DFT results

formula; symmetry; system; method; remark; spin population summed over all F atoms [electrons]; spin population summed over all Hf atoms [electrons]; spin population summed over all O atoms [electrons]; spin population summed over all Y atoms [electrons]; spin population summed over all Zr atoms [electrons]
HfZrO4; Pc; F on O's site next to Y on Zr's site, polar orthorhombic phase, Hf and Zr in alternate (001) planes, charge +1, spin 1/2, on the O site with 1 Hf and 2 Zr at a mean 2.11 Å, about C1 symmetry; PBEsol on HSE06 geometries; a lower, rearranged state exists; 0.00; -0.02; 1.03; 0.00; -0.01